Calculated properties

## Ca3Ga3TaSi2O14 (catangasite) (P321, no. 150)
r2SCAN results
F_vib(50 K): 75 meV/atom
F_vib(100 K): 74 meV/atom
F_vib(200 K): 64 meV/atom
F_vib(298 K): 48 meV/atom
F_vib(600 K): -36 meV/atom
F_vib(1000 K): -201 meV/atom

## CuAlTeSe (Cc)
r2SCAN results
F_vib(50 K): 31 meV/atom
F_vib(100 K): 26 meV/atom
F_vib(200 K): 5 meV/atom
F_vib(298 K): -26 meV/atom
F_vib(600 K): -166 meV/atom
F_vib(1000 K): -410 meV/atom

## BH4NO8P2Zn (P-1, no. 2)
r2SCAN results
F_vib(50 K): 156 meV/atom
F_vib(100 K): 155 meV/atom
F_vib(200 K): 149 meV/atom
F_vib(298 K): 138 meV/atom
F_vib(600 K): 79 meV/atom
F_vib(1000 K): -43 meV/atom

## CrN3Sr3 (P6_3/m, no. 176)
r2SCAN results
F_vib(50 K): 53 meV/atom
F_vib(100 K): 50 meV/atom
F_vib(200 K): 36 meV/atom
F_vib(298 K): 13 meV/atom
F_vib(600 K): -98 meV/atom
F_vib(1000 K): -300 meV/atom

## InSiTe3 (P-31m)
r²SCAN+rVV10 results
F_vib(50 K): 26 meV/atom
F_vib(100 K): 19 meV/atom
F_vib(200 K): -8 meV/atom
F_vib(298 K): -46 meV/atom
F_vib(600 K): -204 meV/atom
F_vib(1000 K): -474 meV/atom

## ZnFeIrO6 (P-31c)
r²SCAN+U results
F_vib(50 K): 67 meV/atom
F_vib(100 K): 65 meV/atom
F_vib(200 K): 57 meV/atom
F_vib(298 K): 41 meV/atom
F_vib(600 K): -44 meV/atom
F_vib(1000 K): -212 meV/atom

## O8SnSr6 (Fm-3m, no. 225)
r2SCAN results
F_vib(50 K): 47 meV/atom
F_vib(100 K): 45 meV/atom
F_vib(200 K): 32 meV/atom
F_vib(298 K): 11 meV/atom
F_vib(600 K): -96 meV/atom
F_vib(1000 K): -295 meV/atom

## CoO6TeY (P-31c, no. 163)
r²SCAN+U results
F_vib(50 K): 76 meV/atom
F_vib(100 K): 75 meV/atom
F_vib(200 K): 69 meV/atom
F_vib(298 K): 55 meV/atom
F_vib(600 K): -19 meV/atom
F_vib(1000 K): -172 meV/atom

## N2Nd4Se3 (C2/c, no. 15)
r2SCAN results
F_vib(50 K): 36 meV/atom
F_vib(100 K): 31 meV/atom
F_vib(200 K): 11 meV/atom
F_vib(298 K): -19 meV/atom
F_vib(600 K): -153 meV/atom
F_vib(1000 K): -390 meV/atom

## Cs2HAsO4·2H2O (P2_1/c, no. 14)
r2SCAN results
F_vib(50 K): 147 meV/atom
F_vib(100 K): 144 meV/atom
F_vib(200 K): 130 meV/atom
F_vib(298 K): 110 meV/atom
F_vib(600 K): 22 meV/atom
F_vib(1000 K): -141 meV/atom

## CoIn3 (P42/mnm)
r2SCAN results
F_vib(50 K): 22 meV/atom
F_vib(100 K): 16 meV/atom
F_vib(200 K): -9 meV/atom
F_vib(298 K): -46 meV/atom
F_vib(600 K): -204 meV/atom
F_vib(1000 K): -473 meV/atom

## Ca3H2Sn (Cmcm, no. 63)
r2SCAN results
F_vib(50 K): 78 meV/atom
F_vib(100 K): 75 meV/atom
F_vib(200 K): 60 meV/atom
F_vib(298 K): 37 meV/atom
F_vib(600 K): -67 meV/atom
F_vib(1000 K): -257 meV/atom

## La2MnN3 (Immm, no. 71)
r2SCAN results
F_vib(50 K): 51 meV/atom
F_vib(100 K): 49 meV/atom
F_vib(200 K): 37 meV/atom
F_vib(298 K): 16 meV/atom
F_vib(600 K): -86 meV/atom
F_vib(1000 K): -279 meV/atom

## AsCdPSn (I2_12_12_1, no. 24)
r²SCAN+rVV10 results
F_vib(50 K): 31 meV/atom
F_vib(100 K): 26 meV/atom
F_vib(200 K): 4 meV/atom
F_vib(298 K): -29 meV/atom
F_vib(600 K): -171 meV/atom
F_vib(1000 K): -418 meV/atom

## orthorhombic silicon diphosphide (Pbam, no. 55)
r²SCAN+rVV10 results
F_vib(50 K): 58 meV/atom
F_vib(100 K): 57 meV/atom
F_vib(200 K): 47 meV/atom
F_vib(298 K): 30 meV/atom
F_vib(600 K): -62 meV/atom
F_vib(1000 K): -239 meV/atom

## CsTe3YZn (Cmcm, no. 63)
r²SCAN+rVV10 results
F_vib(50 K): 17 meV/atom
F_vib(100 K): 9 meV/atom
F_vib(200 K): -22 meV/atom
F_vib(298 K): -65 meV/atom
F_vib(600 K): -240 meV/atom
F_vib(1000 K): -533 meV/atom

## Rb2CO3 (rubidium carbonate) (P2_1/c, no. 14)
r2SCAN results
F_vib(50 K): 76 meV/atom
F_vib(100 K): 72 meV/atom
F_vib(200 K): 53 meV/atom
F_vib(298 K): 26 meV/atom
F_vib(600 K): -90 meV/atom
F_vib(1000 K): -296 meV/atom

## CrIrO6Y (P-31c, no. 163)
r²SCAN+U results
F_vib(50 K): 69 meV/atom
F_vib(100 K): 67 meV/atom
F_vib(200 K): 59 meV/atom
F_vib(298 K): 43 meV/atom
F_vib(600 K): -39 meV/atom
F_vib(1000 K): -204 meV/atom

## Ag2VO2(AsO4) (P-1)
r2SCAN results
F_vib(50 K): 64 meV/atom
F_vib(100 K): 61 meV/atom
F_vib(200 K): 46 meV/atom
F_vib(298 K): 23 meV/atom
F_vib(600 K): -81 meV/atom
F_vib(1000 K): -275 meV/atom

## AgCr4MgSe8 (F-43m, no. 216)
r2SCAN results
F_vib(50 K): 31 meV/atom
F_vib(100 K): 27 meV/atom
F_vib(200 K): 8 meV/atom
F_vib(298 K): -22 meV/atom
F_vib(600 K): -156 meV/atom
F_vib(1000 K): -393 meV/atom

## LaCuOSe (P4/nmm)
r2SCAN results
F_vib(50 K): 33 meV/atom
F_vib(100 K): 28 meV/atom
F_vib(200 K): 7 meV/atom
F_vib(298 K): -24 meV/atom
F_vib(600 K): -162 meV/atom
F_vib(1000 K): -404 meV/atom

## BCaGaO4 (Ccc2, no. 37)
r2SCAN results
F_vib(50 K): 88 meV/atom
F_vib(100 K): 87 meV/atom
F_vib(200 K): 78 meV/atom
F_vib(298 K): 63 meV/atom
F_vib(600 K): -15 meV/atom
F_vib(1000 K): -170 meV/atom

## CoF6Pt (P-31c, no. 163)
r²SCAN+U results
F_vib(50 K): 57 meV/atom
F_vib(100 K): 55 meV/atom
F_vib(200 K): 43 meV/atom
F_vib(298 K): 24 meV/atom
F_vib(600 K): -74 meV/atom
F_vib(1000 K): -260 meV/atom

## B6Ba7O18Pd (R-3, no. 148)
r2SCAN results
F_vib(50 K): 83 meV/atom
F_vib(100 K): 80 meV/atom
F_vib(200 K): 69 meV/atom
F_vib(298 K): 50 meV/atom
F_vib(600 K): -40 meV/atom
F_vib(1000 K): -212 meV/atom

## 4H-tin(IV) sulfide
r²SCAN+rVV10 results
F_vib(50 K): 39 meV/atom
F_vib(100 K): 36 meV/atom
F_vib(200 K): 21 meV/atom
F_vib(298 K): -5 meV/atom
F_vib(600 K): -124 meV/atom
F_vib(1000 K): -341 meV/atom

## ordered Cd0.5Zn0.5O (Pna2_1, no. 33)
r2SCAN results
F_vib(50 K): 53 meV/atom
F_vib(100 K): 49 meV/atom
F_vib(200 K): 35 meV/atom
F_vib(298 K): 13 meV/atom
F_vib(600 K): -94 meV/atom
F_vib(1000 K): -293 meV/atom

## S7Sb2Ta2 (Imm2, no. 44)
r²SCAN+rVV10 results
F_vib(50 K): 40 meV/atom
F_vib(100 K): 37 meV/atom
F_vib(200 K): 20 meV/atom
F_vib(298 K): -5 meV/atom
F_vib(600 K): -126 meV/atom
F_vib(1000 K): -344 meV/atom

## N12P6TeZn4 (I-43m, no. 217)
r2SCAN results
F_vib(50 K): 100 meV/atom
F_vib(100 K): 99 meV/atom
F_vib(200 K): 93 meV/atom
F_vib(298 K): 81 meV/atom
F_vib(600 K): 16 meV/atom
F_vib(1000 K): -121 meV/atom

## chalcopyrite zinc silicon arsenide (I-42d, no. 122)
r2SCAN results
F_vib(50 K): 40 meV/atom
F_vib(100 K): 36 meV/atom
F_vib(200 K): 20 meV/atom
F_vib(298 K): -5 meV/atom
F_vib(600 K): -126 meV/atom
F_vib(1000 K): -344 meV/atom

## H2O10U3 (P-1, no. 2)
r2SCAN results
F_vib(50 K): 93 meV/atom
F_vib(100 K): 90 meV/atom
F_vib(200 K): 79 meV/atom
F_vib(298 K): 61 meV/atom
F_vib(600 K): -30 meV/atom
F_vib(1000 K): -202 meV/atom

## ordered AgInTe1.5Se0.5 (C2, no. 5)
r²SCAN+rVV10 results
F_vib(50 K): 18 meV/atom
F_vib(100 K): 9 meV/atom
F_vib(200 K): -23 meV/atom
F_vib(298 K): -66 meV/atom
F_vib(600 K): -242 meV/atom
F_vib(1000 K): -537 meV/atom

## fibrous red phosphorus (P-1, no. 2)
r²SCAN+rVV10 results
F_vib(50 K): 54 meV/atom
F_vib(100 K): 52 meV/atom
F_vib(200 K): 41 meV/atom
F_vib(298 K): 21 meV/atom
F_vib(600 K): -77 meV/atom
F_vib(1000 K): -264 meV/atom